Calculated properties

Task: estimate the vdW-DF3-opt1 result for WV2SiGe5 [P1].
Answer: density of states within about 0.4 eV of the Fermi energy 0.456 states/eV per atom

Task: estimate the SevenNet-0 (machine-learned potential) result for Sn2BeMgP4 [I-4].
Answer: formation energy from the elements -0.26 eV atom⁻¹

Q: What does LAK give for cubic boron arsenide (110) [F-43m] (11.8 Å film)?
A: The electron affinity χ is 4.76 eV.

Q: What does DFT (PBEsol) give for Sn2Pb3S2Te3 [Cm]?
A: The G_VRH is 28.51 GPa, the aggregate Young's modulus Y (VRH) is 71.93 GPa, the ν (Hill average) is 0.261, the longitudinal sound speed in the polycrystalline material is 3.449 km/s, the polycrystalline shear wave velocity is 1.960 km/s and the θD^el is 210.6 K.

Task: estimate the SCAN+rVV10 result for SnY4Te4 (010) [C2/m] (8.6 Å film).
Answer: ionization potential (IP) 4.28 eV

Task: estimate the DFT (PBEsol) result for lanthanum polonide [Fm-3m].
Answer: average volume per atom 35.0 A^3/atom

Q: What does BEEF-vdW give for a Zr atom occupying a Ni lattice site (ZrNi) in nickel orthosilicate [Fd-3m] (1 in 16)?
A: The total magnetic moment per cell is 28 μ_B and the maximum site-projected spin moment is 1.561 μ_B.

Task: estimate the DFT (PBEsol) result for a neutral La vacancy (VLa) (site 2 of 2) in cubic lanthana (40-atom cell, La-rich).
Answer: formation enthalpy 12.94 eV

Task: estimate the hybrid DFT (HSE06) result for strontium mononitride (001) [C2/m] (6.6 Å film).
Answer: ionization potential (IP) 1.69 eV

Task: estimate the DFT (PBEsol) result for Ni2PtRu (100) [I-4m2] (5.4 Å film).
Answer: density of states within about 0.2 eV of the Fermi energy 1.690 states/eV per atom

Task: estimate the DFT (PBEsol) result for Al5CoRu4 [P4/mmm].
Answer: lowest optical-branch frequency at the BZ center (negative for an imaginary mode) 87.19 1/cm

Q: What does hybrid DFT (HSE06) give for Ir3Te2 [R32]?
A: The theoretical Eg is 0.00 eV.

Q: What does PBEsol+DMFT give for AlVF5 (001) [Immm] (7.6 Å film)?
A: The largest paramagnetic-state d-shell local moment at long times is 2.981 μ_B and the maximum equal-time d-shell moment is 3.004 μ_B.

Task: estimate the PET-MAD-S 1.6 (machine-learned potential) result for silicon mononitride [Pnnm].
Answer: average volume per atom 12.5 A^3/atom

Q: What does DFT (r2SCAN) give for a neutral Mn vacancy (next to 3 Ge, 10 Mn and 2 Si) in Mn10Ge3Si3 [P-62m] (32-atom cell)?
A: The density of states within about 0.4 eV of the Fermi energy is 0.450 states/eV per atom, the spin polarization around the Fermi energy is -25.03 %, the total magnetic moment per cell is 54.65 μ_B and the maximum site-projected spin moment is 3.449 μ_B.

Task: estimate the PET-MAD-S 1.6 (machine-learned potential) result for LiRbH2Br2Cl2 [C2].
Answer: incompressibility 12 GPa